According to PBE0-D3(BJ)//ωB97X-D3(BJ), the gas-phase dissociative electron attachment e⁻ + MeSO3H → CH3SO3⁻ + H (parent molecule: methanesulfonic acid) (remark: not checked against measurements) has a thermochemical onset at 0 K of 0.20 eV.

According to B2GP-PLYP-D3(BJ)//ωB97X-D3(BJ), the gas-phase dissociative electron attachment e⁻ + SbH2F → SbHF⁻ + H (remark: not checked against measurements) has a thermochemical onset at 0 K of 1.33 eV.

At the PBE0-D3(BJ)//ωB97X-D3(BJ) level, the gas-phase dissociative ionization e⁻ + YCl2(OEt) → YCl(OEt) + Cl⁺ + 2 e⁻ (remark: not checked against measurements) shows a thermochemical onset at 0 K of 18.18 eV.

At the CCSD(T)//ωB97X-D3(BJ) level, the reaction SiCl(OSiH3)(g) + e⁻ → SiCl⁺(g) + SiH3O⁻(g) + e⁻ (remark: not checked against measurements) shows a thermochemical onset at 0 K of 9.57 eV.

At the ωB97M-V//ωB97X-D3(BJ) level, the gas-phase dissociative electron attachment e⁻ + InH2Me → InHMe + H⁻ (remark: not checked against measurements) shows a thermochemical onset at 0 K of 2.29 eV.

According to PBE0-D3(BJ)//ωB97X-D3(BJ), the gas-phase dissociative electron attachment e⁻ + Me2CO → CH3CO⁻ + CH3 (parent molecule: acetone) (remark: not checked against measurements) has a thermochemical onset at 0 K of 3.27 eV.

According to CCSD(T)//ωB97X-D3(BJ), the gas-phase dissociative ionization e⁻ + B(OMe)3 → B(OMe)2⁺ + OCH3 + 2 e⁻ (remark: not checked against measurements) has a thermochemical onset at 0 K of 11.86 eV.

At the PBE0-D3(BJ)//ωB97X-D3(BJ) level, the gas-phase dissociative ionization e⁻ + ZnMePh → ZnMe⁺ + Ph + 2 e⁻ (remark: not checked against measurements) shows a thermochemical onset at 0 K of 10.70 eV.

At the PBE0-D3(BJ)//ωB97X-D3(BJ) level, H⁺ fragment ion production via e⁻ + C2H5Br → CH2BrCH2 + H⁺ + 2e⁻ in the gas phase (parent molecule: bromoethane) shows a thermochemical onset at 0 K of 17.69 eV.

At the CCSD(T)//ωB97X-D3(BJ) level, the gas-phase dissociative ionization e⁻ + GeMe(NMe2) → GeMe + NMe2⁺ + 2 e⁻ (remark: not checked against measurements; a ground state's spin is unsure; the ion is taken intact, though it has a lower isomer) shows a thermochemical onset at 0 K of 12.34 eV.

According to B2GP-PLYP-D3(BJ)//ωB97X-D3(BJ), the gas-phase ion-pair formation e⁻ + Nb(NtBu)(OH)3 → Nb(NtBu)(OH)2⁺ + OH⁻ + e⁻ (remark: not checked against measurements) has a thermochemical onset at 0 K of 9.96 eV.

According to ωB97M-V//ωB97X-D3(BJ), the gas-phase dissociative electron attachment e⁻ + Si(OMe)2(OiPr) → Si(OMe)2 + OiPr⁻ (remark: not checked against measurements) has a thermochemical onset at 0 K of 0.97 eV.

At the B2GP-PLYP-D3(BJ)//ωB97X-D3(BJ) level, the gas-phase dissociative electron attachment e⁻ + MoO2Me → MoO2 + CH3⁻ (remark: not checked against measurements) shows a thermochemical onset at 0 K of 3.07 eV.

According to B2GP-PLYP-D3(BJ)//ωB97X-D3(BJ), dissociative electron ionisation of an isolated FeOF molecule into FeF⁺, atomic oxygen and 2 outgoing electrons (remark: not checked against measurements; a ground state's spin is unsure) has a thermochemical onset at 0 K of 12.64 eV.

At the r²SCAN-D4//ωB97X-D3(BJ) level, the gas-phase dissociative ionization e⁻ + CF3OO → CF3 + O2⁺ + 2 e⁻ (parent molecule: trifluoromethylperoxyl radical) (remark: not checked against measurements) shows a thermochemical onset at 0 K of 13.88 eV.

According to PBE0-D3(BJ)//ωB97X-D3(BJ), the gas-phase dissociative electron attachment e⁻ + MoCl3(NMe2) → MoCl2(NMe2) + Cl⁻ (remark: not checked against measurements) has a thermochemical onset at 0 K of -0.09 eV.

According to PBE0-D3(BJ)//ωB97X-D3(BJ), the gas-phase dissociative ionization e⁻ + SnH(OMe)2 → SnH(OMe) + OCH3⁺ (rearranged) + 2 e⁻ (remark: not checked against measurements) has a thermochemical onset at 0 K of 9.04 eV.

According to r²SCAN-D4//ωB97X-D3(BJ), the gas-phase dissociative ionization e⁻ + SiMe2(OH) → SiMe(OH) + CH3⁺ + 2 e⁻ (remark: not checked against measurements) has a thermochemical onset at 0 K of 12.48 eV.

According to PBE0-D3(BJ)//ωB97X-D3(BJ), the gas-phase ion-pair formation e⁻ + CuCl → Cu⁺ + Cl⁻ + e⁻ (remark: not checked against measurements) has a thermochemical onset at 0 K of 8.09 eV.

According to ωB97M-V//ωB97X-D3(BJ), dissociative electron capture by gaseous Ti(SiCl3)Cl3 to give Ti(SiCl3)Cl2 + Cl⁻ (remark: not checked against measurements) has a thermochemical onset at 0 K of -0.01 eV.

According to ωB97M-V//ωB97X-D3(BJ), dissociative electron ionisation of an isolated SiFCl2I molecule into SiCl2I⁺, atomic fluorine and 2 outgoing electrons (remark: not checked against measurements) has a thermochemical onset at 0 K of 14.01 eV.

At the B2GP-PLYP-D3(BJ)//ωB97X-D3(BJ) level, the electron-induced dipolar dissociation of gaseous CHI2 into H⁻ and CI2⁺ (remark: not checked against measurements) shows a thermochemical onset at 0 K of 11.35 eV.

At the CCSD(T)//ωB97X-D3(BJ) level, the gas-phase ion-pair formation e⁻ + SnH2(thf) → SnH2⁻ + THF⁺ + e⁻ (thf: tetrahydrofuran) (remark: not checked against measurements) shows a thermochemical onset at 0 K of 8.97 eV.

According to r²SCAN-D4//ωB97X-D3(BJ), electron ionization of gaseous MnI(CO)4 with neutral loss of MnI(CO)3 to leave CO⁺ and 2 free electrons (remark: not checked against measurements; a ground state's spin is unsure) has a thermochemical onset at 0 K of 15.19 eV.

According to ωB97M-V//ωB97X-D3(BJ), the gas-phase ion-pair formation e⁻ + SiHEt → SiH⁻ + C2H5⁺ + e⁻ (remark: not checked against measurements) has a thermochemical onset at 0 K of 9.87 eV.

At the ωB97M-V//ωB97X-D3(BJ) level, the gas-phase dissociative electron attachment e⁻ + SiMe2F(NHSiMe3) → SiMe2F⁻ + NHSiMe3 (remark: not checked against measurements) shows a thermochemical onset at 0 K of 3.99 eV.

According to ωB97M-V//ωB97X-D3(BJ), the dissociative attachment process e + TiHF → F + TiH⁻ in the gas phase (remark: not checked against measurements) has a thermochemical onset at 0 K of 5.65 eV.

According to r²SCAN-D4//ωB97X-D3(BJ), dissociative electron capture by gaseous GaCl2I to give GaCl2 + I⁻ (remark: not checked against measurements) has a thermochemical onset at 0 K of -0.13 eV.

At the B2GP-PLYP-D3(BJ)//ωB97X-D3(BJ) level, the gas-phase ion-pair formation e⁻ + Te(vinyl)2 → Te(vinyl)⁻ + C2H3⁺ + e⁻ (remark: not checked against measurements) shows a thermochemical onset at 0 K of 9.30 eV.

According to PBE0-D3(BJ)//ωB97X-D3(BJ), dissociative electron capture by gaseous AsF3 to give AsF2 + F⁻ (remark: not checked against measurements) has a thermochemical onset at 0 K of 1.61 eV.

According to ωB97M-V//ωB97X-D3(BJ), the gas-phase dissociative ionization e⁻ + GaMe2(CF3) → GaMe2 + CF3⁺ + 2 e⁻ (remark: not checked against measurements) has a thermochemical onset at 0 K of 12.26 eV.

At the PBE0-D3(BJ)//ωB97X-D3(BJ) level, dissociative electron ionisation of an isolated AsO(OH)2 molecule into As(OH)2⁺, atomic oxygen and 2 outgoing electrons (remark: not checked against measurements) shows a thermochemical onset at 0 K of 11.13 eV.